Simulation summary

low-cristobalite SiO2 (101) facet terminated by single silanols at 4.9/nm², N atom (in CH6AlN2; bonded to H, N and Al; accepting an H bond from O) of the adsorbed product of the step O-AlMe2* + N2H4 → O-AlMe(NHNH2)* + CH4 (earlier: AlMe3 monomer binds at O-H and loses Me as CH4), adsorbate coverage of 0.61 per nm² / HSE06 ΔSCF on r2SCAN+rVV10 geometries (remark: its lab check passed, but had no case like this; the product may have lower forms) / core-level N 1s binding energy (from the vacuum level of the adsorbate-free surface, calibrated to one measured line) 405.11 eV
MgO [Fm-3m], Nb on Mg's site, charge +1, spin 1, about D4h symmetry, nucleus: O with 5 Mg at 2.06 to 2.13 Å and 1 Nb at 2.18 Å, 2.18 Å from the atom with the most spin, mean of 2 alike / r2SCAN on HSE06 geometries / quadrupole coupling eQVzz/h of ¹⁷O -0.98 MHz / net spin on the atom (in its Voronoi cell) 0.101 electrons